Calculated properties

PBEsol predicts that Al2SiTe (No. 122) has an energy of formation of -0.09 eV/atom.

r²SCAN+D3(BJ) gives InTe (R3m) (-1.5% biaxial strain in the (0001) plane) an energy relative to the unstrained cell of 3.547 meV/atom and a mean in-plane stress, positive in tension of -1.065 GPa.

GAM predicts that Ca2TlIO6 (No. 146) has a lowest optical phonon at the zone centre (negative if imaginary) of 68.25 cm⁻¹.

r²SCAN predicts that Mn2Ru4Al3In3 (No. 139) (at the lattice parameters of Mn2Fe4Al3In3) (remark: doubtful: two programs disagree under PBEsol) has a net moment of 0.73 μB/atom.

HSE06+D3(BJ) predicts that Bi4Se2S (No. 166) (P = 1.5 GPa) has a volume of 27.2 Å³/atom.

r²SCAN+D3(BJ)-ATM predicts that Cs3Rb3Zn2HgTe3 (No. 44) has a mean electronic relative permittivity of 5.655 and a long-wavelength refractive index (mean over directions) of 2.378.

r²SCAN gives SnSi3 (No. 115) a lowest optical phonon at the zone centre (negative if imaginary) of 107.9 cm⁻¹, a mean lattice thermal conductivity at 300 K of 61.00 W/(m K), a lattice thermal conductivity across the c axis at 300 K of 67.31 W/(m K), a lattice thermal conductivity along the c axis at 300 K of 48.39 W/(m K) and a mean lattice thermal conductivity at 300 K with a single isotope of each element of 68.32 W/(m K).

TM predicts that Hf2PtAl3 (Cmmm) has a calculated band gap of 0.00 eV.